## elementary step SiH$_3$F* + * → SiH$_3$* + F* on CoSi$_2$(111) with Si termination
rev-vdW-DF2 results
F-Si separation at the saddle point for the dissociating bond: 1.80 angstrom
modulus of the imaginary harmonic frequency of the transition structure on a rigid slab: 228 cm⁻¹
net Bader charge on the adsorbate in the activated complex: -0.29 e
ΔE$_{ZPE}$‡ for the forward reaction: -0.04 eV

## SiF(a) → F(a) + Si(a) dissociation step on the Ru(0001) facet
rev-vdW-DF2 results
F-Si separation at the saddle point for the dissociating bond: 2.56 angstrom
modulus of the imaginary harmonic frequency of the transition structure on a rigid slab: 159 cm⁻¹
net Bader charge on the adsorbate in the activated complex: -0.07 e
ΔE$_{ZPE}$‡ for the forward reaction: -0.04 eV